Relaxed structures from a DFT study of the reaction Si2H6* → 2 SiH3* on Mo(321) precovered with 6.3 Br per nm²

They can include metastable forms and reference structures, such as a clean host or a free molecule. Learned potentials proposed many of the starting structures, and made any amorphous part.

A slab (Br7Mo66), relaxed in rev-vdW-DF2 with the first 30 atoms held:
73
Lattice="9.9571 0 0 -1.9914 11.1768 0 0 0 27.5" pbc="T T F"
Mo 0 0 6
Mo 7.966 1.863 6
Mo 5.974 3.726 6
Mo 3.983 5.588 6
Mo 1.991 7.451 6
Mo 0 9.314 6
Mo 2.987 0.532 6.841
Mo 0.996 2.395 6.841
Mo 8.961 4.258 6.841
Mo 6.97 6.121 6.841
Mo 4.978 7.983 6.841
Mo 2.987 9.846 6.841
Mo 5.974 1.065 7.683
Mo 3.983 2.927 7.683
Mo 1.991 4.79 7.683
Mo 0 6.653 7.683
Mo 7.966 8.516 7.683
Mo 5.974 10.379 7.683
Mo 8.961 1.597 8.525
Mo 6.97 3.46 8.525
Mo 4.978 5.322 8.525
Mo 2.987 7.185 8.525
Mo 0.996 9.048 8.525
Mo -0.996 10.911 8.525
Mo 3.983 0.266 9.366
Mo 1.991 2.129 9.366
Mo 0 3.992 9.366
Mo 7.966 5.854 9.366
Mo 5.974 7.717 9.366
Mo 3.983 9.58 9.366
Mo 6.988 0.795 10.212
Mo 4.995 2.672 10.213
Mo 3.015 4.535 10.198
Mo 1.008 6.4 10.223
Mo -0.976 8.244 10.209
Mo 6.983 10.119 10.236
Mo 0.032 1.303 11.065
Mo 8.009 3.167 11.059
Mo 6.021 5.048 11.074
Mo 4.033 6.907 11.058
Mo 2.03 8.763 11.081
Mo 0.037 10.615 11.067
Mo 3.003 1.871 11.815
Mo 1.033 3.693 11.878
Mo -0.961 5.589 11.886
Mo 6.996 7.446 11.913
Mo 4.997 9.331 11.877
Mo 3.006 11.168 11.909
Mo 5.973 2.329 12.707
Mo 2.021 6.054 12.71
Mo 7.983 9.773 12.726
Mo 7.945 0.466 12.831
Mo 4.001 4.21 12.767
Mo -0.015 7.924 12.833
Mo 0.992 1.031 13.488
Mo 8.945 3.045 13.486
Mo 6.967 4.761 13.486
Mo 4.984 6.783 13.5
Mo 3.001 8.5 13.48
Mo 0.983 10.532 13.495
Mo 1.995 3.398 14.223
Mo 3.941 1.619 14.285
Mo 0.042 5.223 14.258
Mo 7.987 7.136 14.368
Mo 5.914 8.991 14.36
Mo 3.968 10.912 14.364
Br 9.005 1.234 15.343
Br 5.021 4.955 15.349
Br 1.022 8.66 15.27
Br 7.681 8.892 16.272
Br 5.227 1.344 16.437
Br 4.341 9.282 16.436
Br -0.966 5.732 16.519
